Compound	Symmetry	System	Theory	Remark	Result
α-cristobalite SiO2(101) with 4.9 single silanols per nm²	-	band of the rock of CH3 bonded to Si (the highest in wavenumber of 3 such; 3 modes per cell) at the reacting site before the step O-SiMe3* + [AlMe2(OiPr)]2 → O-Al2Me3(OiPr)2* + SiMe4 (earlier: SiMe3(NMe2) binds at O-H and loses NMe2 as HNMe2), 1.6 nm² cell	DFT-PBEsol	not checked against measurements	infrared intensity (per cell, field normal to the surface) 37 km/mol
hexagonal boron nitride	-	Al incorporated on the B sublattice paired with C incorporated on the B sublattice, at the measured lattice, charge 0, spin 1/2, about C1 symmetry, nucleus: Al with 4 N at 1.75 to 2.09 Å, part of the defect, 2.72 Å from the atom with the most spin	DD-PBE0 on HSE06 geometries	the isotropic part lacks core polarization	isotropic ²⁷Al hyperfine coupling a 23.7 MHz; axial ²⁷Al hyperfine coupling b (A∥ = a + 2b) 2.59 MHz
amorphous indium gallium zinc oxide with an atomic ratio of In:Ga:Zn = 1:4:1	-	In atom (bonded to 5 O; to 6 O without the defect; 2.50 Å from the defect) at an O vacancy (charge +2; the missing O was bonded to 3 In and 1 Ga; nearest metals In at 2.4 Å, In at 2.5 Å, In at 2.5 Å, Ga at 2.5 Å and Ga at 3.2 Å)	DFT (r2SCAN)	such values missed their lab check, which had only other elements; a learned potential made the glass; includes a lasting rearrangement of the glass	quadrupole coupling C_Q of ¹¹⁵In 124 MHz; field-gradient asymmetry η 0.34
rearranged form of amorphous Si3N4 with NH2 and NH, then modified (added HF: 6.9 per nm²)	-	recoil ejection of SiF2 from the surface, kick along the outward normal to the group SiF2 as a whole, which has 2 Si-N bonds to the surface and whose Si lies 3.41 Å below the highest atom, 1.16 nm² cell at 0 K	HSE06 on r2SCAN geometries	not checked against measurements; a learned potential made the glass	frozen-atom removal energy (to take neutral SiF2 far away with every atom frozen) 8.46 eV
In-Ga-O in the amorphous phase (In:Ga at. ratio 3:1)	-	O atom (bonded to 3 In; 2.93 Å from the defect) at an O vacancy holding two H (charge +2; as one H on metal and a hydroxyl; the missing O was bonded to 3 In and 1 Ga; nearest metals In at 2.1 Å, Ga at 2.2 Å, In at 2.2 Å, In at 2.5 Å and In at 3.4 Å)	HSE06 on r2SCAN geometries	such values missed their lab check; a learned potential made the glass	quadrupole coupling C_Q of ¹⁷O 5.65 MHz
amorphous indium gallium zinc oxide with an atomic ratio of In:Ga:Zn = 2:3:1	-	Ga atom (bonded to 4 O; to 5 O without the defect; 2.08 Å from the defect) at an O vacancy with one H 5.5 Å away (charge +1; as H on metal; the missing O was bonded to 1 In and 2 Ga; the metals nearest to the vacant site are Ga at 1.8 Å, Ga at 2.1 Å, In at 2.3 Å, Ga at 2.8 Å and Ga at 3.3 Å)	DFT (r2SCAN)	such values missed their lab check; a learned potential made the glass	quadrupole coupling C_Q of ⁷¹Ga -18.1 MHz; field-gradient asymmetry η 0.77
pristine CoSi₂(111) terminated by a complete Si–Co–Si triple layer	-	C atom (in C8H24N4Ta; bonded to 3 H and N; one of 8 alike) of reacted Ta(NMe2)5 (split into C8H24N4Ta (on Co and Si) and C2H6N (on Si)), areal coverage of 0.91 per square nanometer	RPBE ΔSCF on r2SCAN+rVV10 geometries	not checked against measurements; other products may be lower	core-level C 1s binding-energy shift (relative to C bonded to 3 H and N in gaseous Ta(NMe2)5, after adding the adsorbate-free surface's work function) -0.18 eV
In-Zn-O in the amorphous phase (In:Zn at. ratio 1:2)	-	In atom (bonded to 4 O and 1 H; to 5 O without the defect; 2.33 Å from the defect) at an O vacancy holding one H (charge +1; as H on metal; the missing O was bonded to 2 In and 1 Zn; nearest metals Zn at 1.8 Å, In at 2.0 Å, In at 2.3 Å, In at 3.2 Å and Zn at 3.5 Å)	DFT (r2SCAN)	not checked against measurements; a learned potential made the glass; without the cell's charged background, about 0.2 eV higher per unit of positive charge; with the core hole its sign may differ	initial-state In 1s binding-energy shift (relative to its element's mean in the defect-free film) 0.68 eV; initial-state In 1s binding-energy shift (relative to the same atom without the defect) 0.65 eV
Si-Si bond rupture of Si(OH)F-Si under attack by water (with help from H₃PO₄) in aqueous solution, on an edge of a ten-atom cage of silicon with H caps, as on a (100) face (cluster model)	-	plus 3 explicit H2O, etchant conc. 1 M, proceeding associatively	r2SCAN-D4/SMD//B3LYP-D4	this method missed its lab check	Gibbs energy barrier at 25 °C (largest rise from the reactants or any minimum reached first) 80.5 kJ/mol; log10 of the Eyring rate per bond in s⁻¹ (25 °C, 1 mol/L of etchant) -1.3
Si-terminated HfSi(210) (lattice constants b < c < a) with adsorbed SiI₂	-	-	detailed balance with unit sticking on r2SCAN+rVV10//rev-vdW-DF2	the same calculation in rev-vdW-DF2 missed its lab check on binding energies	log10 of the desorption rate constant in s⁻¹ (200 °C) -18.7; log10 of the desorption rate constant in s⁻¹ (300 °C) -12.5; log10 of the desorption rate constant in s⁻¹ (400 °C) -8.2
reaction Al(CH3CH(CH2)CH3)3* → Al(CH3CH(CH2)CH3)2* + CH3CH(CH2)CH3* on Al/Ni-terminated NiAl(110) precovered with 1.8 dmap per nm²	-	1.64 nm² cell, dmap: 1-dimethylamino-2-propoxide	r2SCAN+rVV10//rev-vdW-DF2	the same calculation in rev-vdW-DF2 missed its lab check on clean surfaces' barriers; the layer rearranges into a higher form than its reference, and a lower one may exist; the search may have missed a lower arrangement of the layer; it binds differently on the clean surface	energy of the transition state less that on the clean surface, both relative to the gas 1.07 eV
hexagonal lanthanum(III) oxide	-	Si incorporated on the La sublattice paired with an O interstitial, q = 0, S = 1/2, approximately C1 symmetry	hybrid DFT (HSE06)	this charge is never the stable one	net spin on all the La atoms 0.00 electrons; net spin on all the O atoms 1.00 electrons; net spin on all the Si atoms 0.00 electrons
intermediate in the aqueous cleavage of the Ge-Si bond of Ge(OH)3-SiH3 (a cluster model of SiGe) by HF2⁻ with NH4⁺	-	3 further explicit waters, etchant at 1 mol/L, its parts already together, associative path; at this point: adduct	ωB97M-V/SMD//B3LYP-D4	-	Ge-Si Wiberg bond order (bond to the leaving group) 0.91; intrinsic atomic orbital charge on the central Ge 1.33 e; intrinsic atomic orbital charge on the leaving Si 0.41 e; Ge-F Wiberg bond order (new bond) 0.34
breaking of the Sn-O bond in a cluster model of SnO₂, Sn(OH)₃-OSn(OH)₃, on reaction with HF₂⁻ in the aqueous phase	-	no additional explicit H2O molecules, 1 mol/L etchant, path in which the incoming group first binds to the metal	ωB97M-V/SMD//B3LYP-D4	this method missed its lab check; the metal has fewer neighbors than in many solids, so may react far more easily than its film; the metal may hold too few waters; with so few waters the barrier may be far off; ωB97M-V's barriers on metals are below measured ones; forms with a further bridge, which can be much lower, were left out	gas-phase electronic part of the Gibbs energy barrier at 25 °C 52.1 kJ/mol; continuum solvation part of the Gibbs energy barrier at 25 °C 12.0 kJ/mol; zero-point part of the Gibbs energy barrier at 25 °C -11.4 kJ/mol; thermal enthalpy part of the Gibbs energy barrier at 25 °C -2.0 kJ/mol; entropic (-TΔS) part of the Gibbs energy barrier at 25 °C 2.0 kJ/mol
CuAu-I ordered In₀.₅Ga₀.₅As	P-4m2, #115	Rh incorporated on the Ga sublattice, net spin moment: 1 μB for charge +1, 2 μB for charge 0	DD-r2SCAN	the spin is unsure; from an extrapolated curve; such barriers missed their lab check, and real ones can be far lower	classical capture barrier from the configuration-coordinate curves (hole capture at charge 0) 0.07 eV
SiH₂CH₃ adsorbate on a tetragonal WSi₂(112) slab with Si termination and a pre-existing Si adlayer of 14.5 atoms/nm²	-	periodic surface cell of 1.24 square nanometres	RPBE//rev-vdW-DF2	the same calculation in rev-vdW-DF2 missed its lab check on clean surfaces; the search may have missed a lower arrangement of the layer	formation energy (against CH4(g), SiH4(g) and H2(g)) -0.07 eV
amorphous indium gallium zinc oxide with an atomic ratio of In:Ga:Zn = 2:1:3	-	O atom (bonded to 1 In, 1 Ga and 2 Zn; 2.65 Å from the defect) at an O vacancy with one H 3.6 Å away (charge -1; as H on metal; the missing O was bonded to 1 In, 2 Ga and 1 Zn; the metals nearest to the vacant site are Ga at 1.3 Å, In at 1.7 Å, Zn at 2.7 Å, Ga at 3.1 Å and Zn at 3.3 Å)	DFT (r2SCAN)	such values missed their lab check; a learned potential made the glass; metals trap two of the electrons, and in HSE06 such forms are almost never as stable as charge +1; the sign means little, as η is near 1	quadrupole coupling C_Q of ¹⁷O -3.19 MHz; field-gradient asymmetry η 0.93
clean TiN(100) slab	-	Cl atom (bonded to Ti of the surface) of the adsorbed product of the step AlCl3 → AlCl2* + Cl*, areal coverage of 0.86 per square nanometer	PBEsol ΔSCF on r2SCAN+rVV10 geometries	not checked against measurements; the product may have lower forms	core-level Cl 2p3/2 binding-energy shift (relative to Cl bonded to Al in gaseous AlCl3, after adding the adsorbate-free surface's work function) -5.59 eV
wurtzite GaN	P63mc	Li on Ga's site next to P on N's site, charge -2, C3v symmetry, local vibrational mode: the 3rd highest of 7, mostly of atoms other than the defect's Li, 2-fold degenerate	DFT (r2SCAN)	may lie within the host's longitudinal optical band	share of the mode's kinetic energy (on an N 1.99 Å from the defect's Li, the highest in share of 3 such) 0.28; share of the mode's kinetic energy (on an N 1.99 Å from the defect's Li, the 2nd highest in share of 3 such) 0.24; share of the mode's kinetic energy (on an N 1.99 Å from the defect's Li, the 3rd highest in share of 3 such) 0.23
first intermediate in the aqueous cleavage of the Si-O bond of Si(OSi(OH)3)2(OH)-OSi(OH)3 (a cluster model of SiO2) by H3PO4	-	3 further explicit waters, etchant at 1 mol/L, associative path; at this point: adduct	ωB97M-V/SMD//B3LYP-D4	-	Si-O Wiberg bond order (bond to the leaving group) 0.64; intrinsic atomic orbital charge on the central Si 1.88 e; intrinsic atomic orbital charge on the leaving O -1.02 e
Au_2 cluster supported on bare rutile TiO₂(110)	-	most stable configuration found, no reaction with the surface	rev-vdW-DF2	the same calculation in r2SCAN+rVV10 missed its lab check; depends on the slab's thickness	binding energy per atom against isolated adatoms (positive if bound) 1.25 eV; energy to detach one atom as an isolated adatom 2.50 eV; energy per atom relative to the bulk metal 1.36 eV; binding energy per atom against free atoms (positive if bound) 2.01 eV
gaseous Ni(CO)(PF3)	-	name: carbonyl(trifluorophosphine)nickel	binary-encounter-Bethe (BEB) theory on Hartree-Fock orbitals with an ωB97M-V threshold	not checked against measurements; its ionization threshold is unsure	total electron-impact ionization cross section at 8 eV 0.00557 Å²
HF/H₃O⁺ attack on the Si-N bond of SiF₂-NH in the cyclic Si3N4 model cluster SiF₂NH(SiH₂NH) in aqueous solution	-	associative mechanism, 3 additional explicit waters, preformed etchant complex at 1 mol/L	ωB97M-V/C-PCM//B3LYP-D4	this method missed its lab check	Gibbs energy of the reactant complex relative to the separated reactants (25 °C) 20.1 kJ/mol; Gibbs energy of the first intermediate relative to the separated reactants (adduct, 25 °C) -80.1 kJ/mol; Gibbs energy of the second intermediate relative to the separated reactants (adduct, 25 °C) -78.1 kJ/mol; Gibbs energy of the product complex relative to the separated reactants (25 °C) -141.9 kJ/mol
bixbyite yttrium(III) oxide	-	F incorporated on the O sublattice paired with Si incorporated on the Y sublattice, charge -2, on the Y site with 6 O at 2.25 to 2.33 Å, atom: Si with 2 O at 1.77 to 1.79 Å, part of the defect	HSE06 ΔSCF on r2SCAN geometries	such values missed their lab check; the frozen core may make Si's shifts 10 to 20% too large	core-level Si 2p binding-energy shift (relative to Si on Y's site at charge +1) -3.99 eV
Si(001)-(2×1) surface terminated with hydrogen except at the reaction site	-	band of the Si-Ge stretch of GeH3 bonded to Si (mixed with the motion of the slab's own bonds; one mode per cell) at the reacting site after the step Ge2H6(g) → GeH3* + GeH3* (at the two atoms of one dimer (bare Si and bare Sn)), slab model with a cell area of 2.4 nm²	rev-vdW-DF2	the product may have lower forms	mean length of the stretching bonds 2.397 Å
(010) YF₃ with one additional YF₃ unit	-	reaction Y* + 3 F* + 2 Al(CH3)3(g) → YF(CH3)2(g) + 2 AlF(CH3)2(g) at the added Y atom (originally bonded to 6 F), in-plane supercell area: 1.66 nm2	ωB97M-V//r2SCAN+rVV10	r2SCAN+rVV10 missed its lab check on which materials etch	overall reaction energy per atom removed 4.61 eV
amorphous In-Zn oxide (In:Zn = 2:1)	-	hydroxyl's H at an O vacancy holding two H (charge +2)	HSE06 on r2SCAN geometries	such values missed their lab check, which had only other elements; a learned potential made the glass; some sites include a lasting rearrangement of the glass	size of the quadrupole coupling C_Q of ²H (mean over 8 sites) 0.249 MHz; size of the quadrupole coupling C_Q of ²H (lowest of 8 sites) 0.139 MHz; size of the quadrupole coupling C_Q of ²H (highest of 8 sites) 0.305 MHz; scatter (1σ) of the size of the quadrupole coupling C_Q of ²H (over 8 sites) 0.055 MHz
p(2×2) buckled-dimer reconstruction of clean Ge(100)	-	band of the symmetric C-H stretch of CH3 bonded to N (the lower in wavenumber of 2 such; one mode per cell) at the reacting site after the step Hf(NEtMe)4 → Hf(NEtMe)3* + NEtMe*, slab model with a cell area of 1.3 nm²	DFT-PBEsol	another conformer than in r2SCAN+rVV10; the product may have lower forms	mean length of the stretching bonds 1.112 Å
tetragonal Mo₂N (dimolybdenum nitride)	I4₁/amd, #141	Pd incorporated on the N sublattice	optB86b-vdW on r2SCAN geometries	not checked against measurements; the host's order may not be its lowest; the perfect host can distort, which makes this less sure	solution energy (against bulk Pd and N2) 6.09 eV
wurtzite ZnO	P63mc	Li on Zn's site next to Mg on Zn's site, charge 0, spin 1/2, about Cs symmetry, nucleus: Li with 3 O at 1.88 to 1.89 Å, part of the defect, 2.5 Å from the atom with the most spin	DD-PBE0 on HSE06 geometries	-	isotropic ⁷Li hyperfine coupling a -4.18 MHz; axial ⁷Li hyperfine coupling b (A∥ = a + 2b) 1.72 MHz; quadrupole coupling eQVzz/h of ⁷Li -0.37 MHz; net spin on the atom (in its Voronoi cell) 0.002 electrons
rutile SnO2	P42/mnm	Al on Sn's site next to Nb on Sn's site, charge +1, spin 1/2, about Cs symmetry, nucleus: Al with 6 O at 1.90 to 2.17 Å, part of the defect, 2.03 Å from the atom with the most spin	DD-PBE0 on HSE06 geometries	-	quadrupole coupling eQVzz/h of ²⁷Al 5.71 MHz; net spin on the atom (in its Voronoi cell) -0.008 electrons
orthorhombic HfO₂ (hafnium dioxide)	Pca2₁, #29	La incorporated on the Hf sublattice paired with H in an interstitial position, charge +1, spin 1/2, about C1 symmetry, nucleus: O with 1 O at 2.07 Å, 2 Hf at 2.09 to 2.11 Å and 1 La at 2.30 Å, with the most spin	hybrid DFT (HSE06)	a lower, rearranged state exists; the electron may be partly the host's own	principal ¹⁷O hyperfine value (smallest in size) 25.8 MHz; principal ¹⁷O hyperfine value (middle in size) 26.7 MHz; principal ¹⁷O hyperfine value (largest in size) -233 MHz; core-polarization part of the isotropic ¹⁷O hyperfine coupling 74.3 MHz